crystal	space group	system	method	remark	result
Ba2MnCdO4	P4/mmm	-	PBE	-	density of states within about 0.4 eV of the Fermi energy 0.117 states/eV per atom; maximum local spin moment 2.607 μB
TaSiC2	Pm	-	LDA	-	density of states within about 0.4 eV of the Fermi energy 0.280 states/eV per atom
Nb3CN2	P-3m1	-	PBEsol	-	density of states within about 0.4 eV of the Fermi energy 0.429 states/eV per atom
TaWO4	P-421m	+1.5% uniaxial strain along [100]	LAK	-	density of states within about 0.4 eV of the Fermi energy 0.341 states/eV per atom
Ga4Al3N4As3	Cm	on the lattice of Ga4Al3N4P3	PBE+D4	-	density of states within about 0.4 eV of the Fermi energy 0.060 states/eV per atom
BiAsPI	P3m1	-	PBEsol	-	density of states within about 0.4 eV of the Fermi energy 0.372 states/eV per atom
Ga3InB2N6	P3m1	-	rev-vdW-DF2	-	density of states within about 0.4 eV of the Fermi energy 0.347 states/eV per atom
ordered Mo2Se0.75Te0.25	P3m1	-	r2SCAN	-	density of states within about 0.4 eV of the Fermi energy 0.697 states/eV per atom
Ba3VO5	I4/mcm	-	PBE	doubtful	density of states within about 0.4 eV of the Fermi energy 0.323 states/eV per atom; spin polarization near the Fermi level 89.90 %
SnSe2	Fd-3m	on the lattice of SnS2	PBEsol	-	density of states within about 0.4 eV of the Fermi energy 0.309 states/eV per atom
HfZr3Ti2N6	Amm2	-	TPSS	-	density of states within about 0.4 eV of the Fermi energy 0.363 states/eV per atom
GeGa2Sb2Te7	P3m1	-	r²SCAN+rVV10	-	density of states within about 0.4 eV of the Fermi energy 0.296 states/eV per atom
PtPdGeSi	Cc	-	r2SCAN	-	density of states within about 0.4 eV of the Fermi energy 0.242 states/eV per atom
RuCo3Si8	C2/m	-	PBE	-	density of states within about 0.4 eV of the Fermi energy 0.406 states/eV per atom
TaNbN2	P-6	-	LDA	-	density of states within about 0.4 eV of the Fermi energy 0.128 states/eV per atom
SbB3N4	Pmm2	at 1.5 GPa	WC	-	density of states within about 0.4 eV of the Fermi energy 0.098 states/eV per atom
Ti4W3IrSi8	Pm	+3% uniaxial strain along [010]	PBE	-	density of states within about 0.4 eV of the Fermi energy 0.590 states/eV per atom
Ti3ReS8	P-6m2	at 0.5 GPa	PBEsol	doubtful	density of states within about 0.4 eV of the Fermi energy 0.427 states/eV per atom; spin polarization near the Fermi level 2.99 %
InLiS	C2/m	-	PBEsol	-	density of states within about 0.4 eV of the Fermi energy 0.142 states/eV per atom
W2Ti2SeSTe6	Pm	+1.5% biaxial strain in the (001) plane	optB88-vdW	-	density of states within about 0.4 eV of the Fermi energy 0.387 states/eV per atom; energy difference ΔE with respect to the unstrained lattice 4.861 meV atom⁻¹; half-trace of the in-plane stress tensor (compression negative) 1.957 GPa
ZrMo3Te8	Pm	-	optB88-vdW	-	density of states within about 0.4 eV of the Fermi energy 0.535 states/eV per atom
Hf3ZrMo8	R3m	+1.6% biaxial strain in the (0001) plane	optB86b-vdW	-	density of states within about 0.4 eV of the Fermi energy 0.612 states/eV per atom
PbSi5C5Sn	Cm	on the lattice of GeSi5C5Sn	PBE	-	density of states within about 0.4 eV of the Fermi energy 0.181 states/eV per atom
Sn5SbAs6	Cm	+1% biaxial strain in the (100) plane	PBE	-	density of states within about 0.4 eV of the Fermi energy 0.397 states/eV per atom; energy difference ΔE with respect to the unstrained lattice 1.014 meV atom⁻¹; half-trace of the in-plane stress tensor (compression negative) 0.589 GPa